Calculated properties

* C22H24Te4 [P-1]: SevenNet-l3i5+D3(BJ) (machine-learned potential) (remark: without LO-TO splitting) highest phonon wavenumber at q = 0 (without LO–TO splitting) 3158 1/cm
* Ba3ScAl2O9 [P-3m1]: CHGNet 0.3.0 (machine-learned potential) (remark: without LO-TO splitting) highest phonon wavenumber at q = 0 (without LO–TO splitting) 595 1/cm